{"compound": "monoclinic ZrO2", "space_group": "P21/c", "system": "Nb on Zr's site next to Si on Zr's site", "method": "HSE", "remark": "some electrons of Nb_Zr–Si_Zr(-2) may be the host's own", "transition level above valence band (-1/-2) [eV]": 4.78, "transition level below conduction band (-1/-2) [eV]": 0.43, "transition level above valence band (-2/-3) [eV]": 5.01, "transition level below conduction band (-2/-3) [eV]": 0.19}
{"compound": "CdMoTeO6", "space_group": "P-421m", "system": "Sb on Te's site", "method": "r2SCAN+rVV10 with HSE06 band edges", "transition level above valence band (+1/-1) [eV]": 1.89, "transition level below conduction band (+1/-1) [eV]": 2.44}
{"compound": "AgC3N2H6S", "space_group": "#2", "system": "point defect Va_H, site 2i at 0.4 0.34 0.5", "method": "r2SCAN+rVV10 with HSE06 band edges", "remark": "further charges may be stable", "transition level above valence band (+1/0) [eV]": 1.92, "transition level below conduction band (+1/0) [eV]": 2.49, "transition level above valence band (0/-1) [eV]": 3.87, "transition level below conduction band (0/-1) [eV]": 0.55}
{"compound": "Si", "system": "(Ni_i + In_Si) complex", "method": "HSE", "transition level above valence band (+1/0) [eV]": 0.12, "transition level below conduction band (+1/0) [eV]": 1.02, "transition level above valence band (0/-1) [eV]": 0.65, "transition level below conduction band (0/-1) [eV]": 0.49}
{"compound": "Co3YO6", "space_group": "#12", "system": "point defect H_i", "method": "DD-RSH-CAM", "transition level above valence band (+1/0) [eV]": 3.05, "transition level below conduction band (+1/0) [eV]": 3.49}
{"compound": "ScYO3", "space_group": "#73", "system": "point defect Va_O, site 16f at 0.12 0.11 0.16", "method": "r2SCAN with HSE06 band edges", "remark": "further charges may be stable", "transition level above valence band (+2/+1) [eV]": 3.24, "transition level below conduction band (+2/+1) [eV]": 2.38, "transition level above valence band (+1/0) [eV]": 4.18, "transition level below conduction band (+1/0) [eV]": 1.44, "transition level above valence band (0/-1) [eV]": 5.08, "transition level below conduction band (0/-1) [eV]": 0.54}
{"compound": "Mg2K2AsP", "space_group": "#99", "system": "point defect Co_Mg", "method": "r2SCAN+rVV10 with HSE06 band edges", "transition level above valence band (+1/0) [eV]": 0.31, "transition level below conduction band (+1/0) [eV]": 1.96, "transition level above valence band (0/-1) [eV]": 1.71, "transition level below conduction band (0/-1) [eV]": 0.56}
{"compound": "beta-V2O5", "system": "point defect O_i", "method": "r2SCAN+rVV10 with HSE06 band edges", "transition level above valence band (+2/+1) [eV]": 0.48, "transition level below conduction band (+2/+1) [eV]": 2.41, "transition level above valence band (+1/0) [eV]": 2.00, "transition level below conduction band (+1/0) [eV]": 0.89}
{"compound": "LaSi2P6", "space_group": "Cmc21", "system": "interstitial H", "method": "DD-RSH-CAM", "transition level above valence band (+1/-1) [eV]": 1.01, "transition level below conduction band (+1/-1) [eV]": 0.42}
{"compound": "CdGeN2", "space_group": "#122", "system": "point defect Sb_Ge", "method": "DD-RSH-CAM", "transition level above valence band (+1/0) [eV]": 2.23, "transition level below conduction band (+1/0) [eV]": 0.02}
{"compound": "ferroelectric orthorhombic HfO2", "system": "point defect Ag_Hf", "method": "HSE", "transition level above valence band (-2/-3) [eV]": 2.85, "transition level below conduction band (-2/-3) [eV]": 3.23}
{"compound": "tetragonal MoBaO4", "system": "point defect F_O", "method": "r2SCAN with HSE06 band edges", "transition level above valence band (+1/0) [eV]": 3.98, "transition level below conduction band (+1/0) [eV]": 1.60, "transition level above valence band (0/-1) [eV]": 5.11, "transition level below conduction band (0/-1) [eV]": 0.47}
{"compound": "Nb3AgO8", "space_group": "#72", "system": "point defect C_O, site 8j at 0.01 0.17 0", "method": "HSE", "remark": "further charges may be stable", "transition level above valence band (+4/+2) [eV]": 2.22, "transition level below conduction band (+4/+2) [eV]": 0.82, "transition level above valence band (+2/-2) [eV]": 2.26, "transition level below conduction band (+2/-2) [eV]": 0.78}
{"compound": "CuBSe2", "space_group": "Pna21", "system": "interstitial H", "method": "r2SCAN with HSE06 band edges", "transition level above valence band (+1/-1) [eV]": 0.46, "transition level below conduction band (+1/-1) [eV]": 2.14}
{"compound": "Hg3TeS2", "space_group": "#9", "system": "point defect Va_Te", "method": "r2SCAN+rVV10 with HSE06 band edges", "remark": "further charges may be stable", "transition level above valence band (+2/+1) [eV]": 0.11, "transition level below conduction band (+2/+1) [eV]": 0.01, "transition level above valence band (+1/0) [eV]": 0.12, "transition level below conduction band (+1/0) [eV]": 0.00}
{"compound": "W3ZrFr2O12", "space_group": "#5", "system": "point defect N_O, site 4c at 0.13 0.69 0.69", "method": "r2SCAN with HSE06 band edges", "transition level above valence band (+3/+2) [eV]": 1.60, "transition level below conduction band (+3/+2) [eV]": 2.79}
{"compound": "CuMgP", "space_group": "#62", "system": "point defect Mg_Cu", "method": "HSE", "remark": "further charges may be stable", "transition level above valence band (+1/0) [eV]": 0.49, "transition level below conduction band (+1/0) [eV]": 0.00}
{"compound": "AlYO3 perovskite", "system": "point defect H_i", "method": "HSE", "transition level above valence band (+1/-1) [eV]": 4.68, "transition level below conduction band (+1/-1) [eV]": 2.75}
{"compound": "GaN", "system": "(Si_Ga + F_N) complex", "method": "HSE", "transition level above valence band (+3/+1) [eV]": 2.06, "transition level below conduction band (+3/+1) [eV]": 1.14}
{"compound": "NaKTe", "space_group": "#62", "system": "point defect Va_Te", "method": "r2SCAN+rVV10 with HSE06 band edges", "remark": "further charges may be stable", "transition level above valence band (+2/+1) [eV]": 1.06, "transition level below conduction band (+2/+1) [eV]": 1.84, "transition level above valence band (+1/0) [eV]": 2.10, "transition level below conduction band (+1/0) [eV]": 0.80}
{"compound": "chalcopyrite BeSiN2", "system": "point defect N_i", "method": "DD-RSH-CAM", "remark": "further charges may be stable", "transition level above valence band (+3/+2) [eV]": 0.09, "transition level below conduction band (+3/+2) [eV]": 5.72, "transition level above valence band (+2/+1) [eV]": 1.14, "transition level below conduction band (+2/+1) [eV]": 4.67, "transition level above valence band (+1/0) [eV]": 3.10, "transition level below conduction band (+1/0) [eV]": 2.71}
{"compound": "LaSe2", "space_group": "P21/c", "system": "La vacancy", "method": "HSE", "remark": "further charges may be stable", "transition level above valence band (0/-1) [eV]": 0.00, "transition level below conduction band (0/-1) [eV]": 0.68, "transition level above valence band (-1/-2) [eV]": 0.03, "transition level below conduction band (-1/-2) [eV]": 0.65, "transition level above valence band (-2/-3) [eV]": 0.06, "transition level below conduction band (-2/-3) [eV]": 0.62}
{"compound": "CuKS", "space_group": "#62", "system": "point defect Cl_S", "method": "DD-RSH-CAM", "transition level above valence band (+1/-1) [eV]": 3.25, "transition level below conduction band (+1/-1) [eV]": 1.41}
{"compound": "AgBi2InS5", "space_group": "Cmc21", "system": "Sn on In's site", "method": "DD-RSH-CAM", "transition level above valence band (+1/-1) [eV]": 1.25, "transition level below conduction band (+1/-1) [eV]": 0.79}